DFT results

Within WC, a (1 1 0) slab of 3C-SiC (hydrogen-terminated film, 10.8 Å thick) (remark: doubtful: it includes the strain energy of another functional's geometry) is found to have a surface formation energy with respect to the bulk and H2 molecules of -0.088 J m-2.

Within r²SCAN, a (0001) slab of ordered Si0.5Ge0.5 [R-3m, #166] (hydrogen-terminated film, 6.5 Å thick) (remark: doubtful: it includes the strain energy of another functional's geometry) is found to have a surface formation energy with respect to the bulk and H2 molecules of 0.279 J m-2.

A (0 0 1) slab of open-framework Si (Si24) (hydrogen-terminated film, 6.3 Å thick) was studied in MACE-MPA-0 (machine-learned potential), where its surface formation energy with respect to the bulk and H2 molecules equals 0.102 J m-2.

The (110) surface of Ge [Ia-3] (7.3 Å film, hydrogen-capped) was studied in LDA, where its surface formation energy with respect to the bulk and H2 molecules equals 0.295 J m-2.

Within PBE, a (11-20) slab of ordered Si0.5Ge0.25Sn0.25 [P3m1, #156] (hydrogen-terminated film, 8.2 Å thick) is found to have a surface formation energy with respect to the bulk and H2 molecules of 0.160 J m-2.

Within LDA, a (11-20) slab of ordered Sn0.25Si0.75 [P3m1, #156] (hydrogen-terminated film, 4.0 Å thick) (remark: doubtful: it includes the strain energy of another functional's geometry) is found to have a surface formation energy with respect to the bulk and H2 molecules of 0.042 J m-2.

Within PET-OMat-S (machine-learned potential), the (001) surface of GeSi4 [C2/m] (8.3 Å film, hydrogen-capped) is found to have a surface formation energy with respect to the bulk and H2 molecules of 0.319 J m-2.

Within r²SCAN, a (1 0 0) slab of Ge2Si [Imma, #74] (hydrogen-terminated film, 7.9 Å thick) is found to have a surface formation energy with respect to the bulk and H2 molecules of 0.267 J m-2.

Within PBEsol, a (11-20) slab of ordered Sn0.5Ge0.25Si0.25 [R3m, #160] (hydrogen-terminated film, 8.5 Å thick) is found to have a surface formation energy with respect to the bulk and H2 molecules of 0.150 J m-2.

Within WC, a (11-20) slab of ordered Ge0.75Sn0.25 [P3m1, #156] (hydrogen-terminated film, 8.3 Å thick) (remark: doubtful: it includes the strain energy of another functional's geometry) is found to have a surface formation energy with respect to the bulk and H2 molecules of 0.242 J m-2.

Within optB88-vdW, a (1 1 1) slab of cubic diamond (C) (hydrogen-terminated film, 10.3 Å thick) (remark: doubtful: it includes the strain energy of another functional's geometry) is found to have a surface formation energy with respect to the bulk and H2 molecules of -0.644 J m-2.

Within PBE, a (0 1 0) slab of SnSi2Ge3 [Imm2, #44] (hydrogen-terminated film, 6.1 Å thick) (remark: doubtful: it includes the strain energy of another functional's geometry) is found to have a surface formation energy with respect to the bulk and H2 molecules of 0.242 J m-2.

A (0001) slab of ordered Sn0.5Ge0.5 [R-3m, #166] (hydrogen-terminated film, 7.1 Å thick) was studied in RPBE (remark: doubtful: it includes the strain energy of another functional's geometry), where its surface formation energy with respect to the bulk and H2 molecules equals 0.317 J m-2.

The (11-20) surface of Sn2SiGe3 [P3m1] (4.2 Å film, hydrogen-capped) was studied in r²SCAN, where its surface formation energy with respect to the bulk and H2 molecules equals 0.289 J m-2.

A (11-20) slab of Ge5Si [P3m1, #156] (hydrogen-terminated film, 8.1 Å thick) was studied in r²SCAN+rVV10 (remark: doubtful: it includes the strain energy of another functional's geometry), where its surface formation energy with respect to the bulk and H2 molecules equals 0.393 J m-2.

Within LDA, a (0 1 0) slab of SnSi5 [Imm2, #44] (hydrogen-terminated film, 17.8 Å thick) (remark: doubtful: it includes the strain energy of another functional's geometry) is found to have a surface formation energy with respect to the bulk and H2 molecules of 0.063 J m-2.

Within PBEsol, a (0 1 0) slab of ordered Si0.5Sn0.5 [Cm, #8] (hydrogen-terminated film, 8.4 Å thick) is found to have a surface formation energy with respect to the bulk and H2 molecules of 0.229 J m-2.

Within PBEsol, a (11-20) slab of ordered Ge0.25Si0.75 [R3m, #160] (hydrogen-terminated film, 7.8 Å thick) is found to have a surface formation energy with respect to the bulk and H2 molecules of 0.217 J m-2.

Within PBEsol, a (0 1 0) slab of Si3GeSn2 [Cm, #8] (hydrogen-terminated film, 8.2 Å thick) (remark: doubtful: it includes the strain energy of another functional's geometry) is found to have a surface formation energy with respect to the bulk and H2 molecules of 0.195 J m-2.

A (11-20) slab of ordered Sn0.25Si0.25Ge0.5 [P3m1, #156] (hydrogen-terminated film, 8.2 Å thick) was studied in PBE (remark: doubtful: it includes the strain energy of another functional's geometry), where its surface formation energy with respect to the bulk and H2 molecules equals 0.294 J m-2.

Within LDA, the (001) surface of SnGe5 [C2/m] (10.7 Å film, hydrogen-capped) (remark: doubtful: it includes the strain energy of another functional's geometry) is found to have a surface formation energy with respect to the bulk and H2 molecules of 0.440 J m-2.

A (0 1 0) slab of SnGeSi4 [Imm2, #44] (hydrogen-terminated film, 12.0 Å thick) was studied in PET-MAD-S 1.6 (machine-learned potential), where its surface formation energy with respect to the bulk and H2 molecules equals 0.251 J m-2.

Within PBE, a (11-20) slab of Sn3Ge2Si [P3m1, #156] (hydrogen-terminated film, 4.3 Å thick) is found to have a surface formation energy with respect to the bulk and H2 molecules of 0.274 J m-2.

A (1 1 1) slab of α-Sn [Fd-3m, #227] (hydrogen-terminated film, 3.8 Å thick) was studied in PET-OMat-S (machine-learned potential), where its surface formation energy with respect to the bulk and H2 molecules equals 0.310 J m-2.